C_O-F complex near the a-Al2O3/a-InGaZnO4 interface, depth in a-InGaZnO4 = 6.3 Å, relative to interface 2 / r2SCAN meta-GGA (remark: one site in one model; includes a wider rearrangement of the stack; an unsure charge correction; not checked against measurements) / binding energy (positive if bound) relative to interstitial F 6.3 Å into the amorphous InGaZnO4 (Fermi level at the VBM of amorphous InGaZnO4): 2.79 eV / binding energy (positive if bound) relative to interstitial F 6.3 Å into the amorphous InGaZnO4 (Fermi level at mid-gap of amorphous InGaZnO4): 3.00 eV / binding energy (positive if bound) relative to interstitial F 6.3 Å into the amorphous InGaZnO4 (Fermi level at the CBM of amorphous InGaZnO4): 3.00 eV